Calculated properties

Calculations on an InₓAl₁₋ₓP (x = 0.625)/Al₀.₁₈₇₅Ga₀.₈₁₂₅As₀.₈₇₅P₀.₁₂₅ heterostructure grown on GaAs(001) with HSE06 with spin–orbit coupling yield a conduction-band edge of the second layer above that of the first layer of -0.078 eV, a valence-band edge of the first layer above that of the second layer of -0.472 eV, a calculated band gap of the first layer of 2.185 eV and a calculated band gap of the second layer of 1.635 eV.

With r2SCAN, we obtain for diamond (110) contacted by HfSi a γ_int of 3.82 J m⁻².

With r²SCAN+rVV10, we obtain for C54-type TiSi₂ (001) covered by Al (111) a work of separation of 2.64 J m⁻², an interfacial work of adhesion (bounded above by 2γ of the metal) of 2.06 J m⁻², an equilibrium wetting angle θeq of 0 ° and an equilibrium interfacial distance d0 of 2.18 Å.

With r2SCAN, we obtain for crystalline AlNb on amorphous ZrO2 (remark: a learned potential made the glass) a Φm of the separated electrode of 4.101 eV and an unrelaxed W_sep of 2.861 J m⁻².

Calculations on P6/mmm VB2(10-11) on Pnma BeAl2O4(100) with r²SCAN+rVV10 (remark: this method failed a lab check: work of separation) yield a work of separation of 1.45 J m⁻².

With r2SCAN, we obtain for W5Si3 on ZnO(10-10) a γ_int of 1.26 J m⁻².

Calculations on ZrO₂ (100) [P4₂/nmc] grown on ZnS (100) [F-43m] with r²SCAN+rVV10 with HSE06 band edges yield a valence-band edge of the film above that of the substrate of -2.24 eV and a conduction-band edge of the film above that of the substrate of 0.05 eV.

Calculations on CdTe (001) contacted by ScGa₂ with r²SCAN with HSE06 band edges (remark: this method failed its lab check) yield an electron Schottky barrier of 0.17 eV and a hole Schottky barrier of 1.07 eV.

Calculations on a BiScO₃/KNbO₃ heterostructure grown on BiScO₃(001) with a dielectric-dependent hybrid with spin–orbit coupling (remark: this method failed a lab check: barrier for electrons) yield a conduction-band edge of the second layer above that of the first layer of -1.128 eV.

Calculations on CuAu(101) on SiC(10−10) (4H structure) with r²SCAN+rVV10 yield an equilibrium interfacial distance d0 of 1.72 Å.

With r²SCAN with HSE06 band edges, we obtain for Si (001) contacted by Hf₃Si₂, with segregated S (remark: this method failed its lab check) an electron Schottky barrier of 0.26 eV and a hole Schottky barrier of 0.86 eV.

Calculations on a NdB₆ (111) [Pm-3m]/Pd₂₀Te₇ (10-11) [R-3] junction with r²SCAN+rVV10 yield a work of separation of 2.22 J m⁻², a minimum distance across the interface d_min of 2.16 Å and an interfacial contact potential of -0.85 eV.